Calculated properties

Task: estimate the r2SCAN+D3(BJ)-ATM result for a Ta dopant on a Sn site (site 1 of 2) in triclinic ZrSnS4 (space group #1) (1 in 4).
Answer: substitutional energy -2.33 eV

Task: estimate the DFT (r2SCAN) result for a Hg dopant on a Ga site in rhombohedral GaAl5Sb6 (space group #146) (1 in 4) (remark: doubtful).
Answer: substitutional energy 1.14 eV

Task: estimate the DFT-PBEsol result for a Ni dopant on a Pd site (site 3 of 7) in orthorhombic Pd13Cu3 (space group #38) (1 in 26).
Answer: substitutional energy 0.14 eV

Task: estimate the DFT (r2SCAN) result for a Li dopant on a Pd site (4-fold site) in orthorhombic Ba2YPd3Sb4 (space group #21) (1 in 9).
Answer: substitutional energy -0.32 eV

Q: What does DFT-PBEsol give for a Cl dopant on a Te site in triclinic Sn3AsTe2 (space group #2) (1 in 12)?
A: The substitutional energy is -0.84 eV.

Task: estimate the optB86b-vdW result for a Si dopant on an Al site (next to 6 Al, 4 Cu and 4 Rh) in tetragonal RhCu2Al3 (space group #123) (1 in 12) (remark: doubtful: it includes the strain energy of another functional's geometry).
Answer: substitutional energy 0.98 eV

Task: estimate the DFT-PBEsol result for Hf substituting for Lu in LaLuO3 (space group Pnma) (1 in 8) (remark: doubtful: two programs disagree under PBEsol).
Answer: substitutional energy 1.60 eV

Q: What does DFT-PBEsol give for a Ba dopant on a Rb site (next to 3 Bi and 6 K) in hexagonal Rb2K4SbBi (space group #187) (1 in 6)?
A: The substitutional energy is -0.49 eV.

Q: What does PET-OMat-S (machine-learned potential) give for a vanadium dopant on a Sn site in tetragonal MgGa2SnN4 (space group #121) (1 in 4)?
A: The substitutional energy is -2.00 eV.

Q: What does DFT (r2SCAN) give for a La dopant on an Y site (next to 6 Zn) in hexagonal YZnSn (space group #194) (1 in 12)?
A: The substitutional energy is 0.03 eV.

Task: estimate the DFT-PBEsol result for a Ta dopant on a Zr site in cubic YZr3N4 (space group #221) (1 in 12).
Answer: substitutional energy 1.84 eV

Q: What does PET-OMAD-S (machine-learned potential) give for a Si dopant on a Se site in stannite CZGSe (space group #121) (1 in 16)?
A: The substitutional energy is 1.92 eV.

Task: estimate the DFT (LDA) result for a Cu dopant on a Mg site in rhombohedral MgLa2MnO6 (space group #148) (1 in 4) (remark: doubtful: it includes the strain energy of another functional's geometry).
Answer: substitutional energy 4.55 eV

Q: What does DFT (r2SCAN) give for an Al dopant on a Si site (site 1 of 6) in tetragonal PdNi2Si3 (space group #99) (1 in 24)?
A: The substitutional energy is -0.89 eV.

Task: estimate the r2SCAN+rVV10 result for a Se dopant on a P site (9-fold site) in hexagonal CaRu6P4 (space group #187) (1 in 12).
Answer: substitutional energy 2.15 eV

Task: estimate the r2SCAN+rVV10 result for a W dopant on an Au site in L12-ordered Au3Cu (1 in 24) (remark: doubtful: it includes the strain energy of another functional's geometry).
Answer: substitutional energy 2.36 eV